Simulation summary

[RPBE-D3//r2SCAN+rVV10] adsorbed CO on a dried amorphous SiO2 surface having strained, exposed Si atoms and 1.4 free OH groups per nm², coverage 0.69 per nm², reacted: its C on 1 O and 1 Si, inserted into a surface bond, and in the surface 1 Si-O bond opened (remark: the same calculation in r2SCAN+rVV10 missed its lab check; one small patch, and a learned potential made the glass; the surface is metastable, as it has a lower form; other products may be lower): reactive adsorption energy from the gas (negative if exothermic) = -0.57 eV
[RPBE-D3//r2SCAN+rVV10] MoO2Cl2 adsorbed on Si(110), with one H on each top Si atom, coverage 0.80 per nm², reacted: MoO2HCl2 (with H from the surface, on Si) (remark: not checked against measurements; other products may be lower): reactive adsorption energy from the gas (negative if exothermic) = -0.38 eV